- InHfTaO6 in P-31c, no. 163: r²SCAN rms displacement at 298 K (O, c) 0.076 Å, rms displacement at 298 K (O, perpendicular to c) 0.073 Å
- Ba4Mg(CN2)4F2 in P21/c, no. 14, conduction electrons: HSE06 + spin-orbit coupling Seebeck coefficient at 600 K (doping 1e+18 per cm³) -683 μV/K, Seebeck coefficient at 600 K (doping 1e+19 per cm³) -485 μV/K, Seebeck coefficient at 600 K (doping 1e+20 per cm³) -289 μV/K, Seebeck coefficient at 600 K (doping 1e+21 per cm³) -111 μV/K
- ZrSn2F8 in C2/m, no. 12: r2SCAN+rVV10 and r2SCAN strongest infrared line 434 cm-1, strongest infrared line's intensity 1159 km/mol, total infrared intensity 5060 km/mol, highest polar longitudinal frequency 591 cm-1
- ZnSnF6 in R-3, no. 148, at a temperature of 300 K: r²SCAN median free path (heat carriers) 15 nm, median speed (heat carriers) 2.7 km/s, median lifetime (heat carriers) 5.7 ps
- Y6AsO12 in R-3: r²SCAN (remark: may be too low, without LO-TO splitting) highest phonon frequency 656 cm-1
- Mg3ZnO4 in P4/mmm, no. 123: r²SCAN band gap's slope at 300 K (by vibrations at a fixed lattice) -0.41 meV/K, band gap's zero point shift (by vibrations at a fixed lattice) -436 meV, band gap's shift at 300 K (by vibrations at a fixed lattice) -484 meV
- Ca2ZnWN4 in Pmn21, no. 31: r²SCAN strongest infrared line 643 cm-1, strongest infrared line's intensity 2164 km/mol, total infrared intensity 7908 km/mol, highest polar longitudinal frequency 925 cm-1
- Zn2GeS4 in I-42m, no. 121: r²SCAN electron Frohlich coupling 0.706, electron polaron binding 27 meV, electron polaron mass 0.36 m_e, hole Frohlich coupling 1.38, hole polaron binding 52 meV, mean longitudinal polar phonon 37 meV
- Ru2As3P in Pm, no. 6: HSE06 + spin-orbit coupling undoped conductivity over relaxation time (600 K) 0.0018 ×10¹⁸ per Ω m s, undoped conductivity over relaxation time (900 K) 0.054 ×10¹⁸ per Ω m s
- L12 MnNi3: r²SCAN mean on site force constant (Mn) 174 N/m, mean on site force constant (Ni) 161 N/m
- Ti6Al2C in Fm-3m, no. 225: r²SCAN (remark: In frozen waves, with the same functional and other k-points, the mode nearest to the one at 98 cm⁻¹ lies at 121, so that frequency is doubtful) highest mode slope 4.8 cm-1/GPa, highest mode Gruneisen parameter 1.05, least Gruneisen parameter of modes from 50 cm-1 -1.1, bulk modulus 133 GPa
- Cu3VTe3Se in R3m, at 600 K: r²SCAN frequency below which heat is carried (50%) 34 cm-1, frequency below which heat is carried (90%) 65 cm-1